First-principles data

amorphous In-Ga-Zn oxide (In:Ga:Zn = 5:1:6), O atom (bonded to 3 In and 1 Zn; 3.45 Å from the defect) at interstitial H (charge +1; as a hydroxyl; nearest metals In at 2.6 Å, Zn at 2.7 Å, In at 2.8 Å, In at 2.8 Å and Ga at 2.9 Å) / DFT-r2SCAN (remark: such values missed their lab check; a learned potential made the glass) / electric quadrupole coupling constant C_Q of the O-17 nucleus 1.70 MHz / quadrupolar asymmetry parameter η_Q 0.88